Simulation summary

monoclinic AlSiTe₃ [C2/m, #12] by r²SCAN+D3(BJ) => mean distance from the Al site to its 6 nearest neighbours 2.831 Å
monoclinic In₅AlP₆ [C2/m, #12] by DFT (PBEsol) => mean distance from the Al site to its 6 nearest neighbours 2.570 Å
monoclinic Y₆ScAlN₈ [P2/m, #10] by HSE06 hybrid DFT => mean distance from the Al site to its 6 nearest neighbours 2.261 Å
monoclinic AlBiO₃ [C2/m, #12] by HSE06 hybrid DFT => mean distance from the Al site to its 6 nearest neighbours 1.935 Å
monoclinic GdY₃Al₄O₁₂ [Pm, #6] by DFT (PBEsol) => mean distance from the Al site to its 6 nearest neighbours 1.909 Å
Ca2IrAlO6 [C2/m] by r2SCAN meta-GGA => mean distance from the Al site to its 6 nearest neighbours 1.889 Å
monoclinic In₃Al₂Sb₅ [C2/m, #12] by r2SCAN meta-GGA => mean distance from the Al site to its 6 nearest neighbours 2.877 Å
monoclinic Sc₄AlSeS₂ [P2/m, #10] by r2SCAN meta-GGA => mean distance from the Al site to its 6 nearest neighbours 2.739 Å